compound	case	theory	remark	infrared intensity (per cell, summed over both in-plane directions) [km/mol]
Q³ α-cristobalite SiO2(101) surface (4.9 SiOH nm⁻²)	band of the Si-O stretch of O bonded to Mo and Si (mixed with the Mo-O stretch of O bonded to Mo and Si; one mode per cell) at the reacting site before the step O-MoOCl3* + H2S → O-MoOCl2(SH)* + HCl (earlier: MoOCl4 binds at O-H and loses Cl as HCl), 1.6 nm² cell	PBEsol	not checked against measurements; rough, from few k-points	140